Simulation summary

Mo self-diffusion along the coincidence interface of Mo(110) with N-terminated WC-type TaN(0001), commensurate 15:14 interface supercell, rotated 0.4°, TaN strained 1.4%/-0.7% | DFT-PBEsol (remark: the same calculation in r2SCAN missed its lab check; an idealized interface; may depend on the cell's width) | energy barrier for migration of molybdenum self-interstitials parallel to [-111]: 3.74 eV | energy barrier for migration of molybdenum self-interstitials parallel to [1-12]: 3.74 eV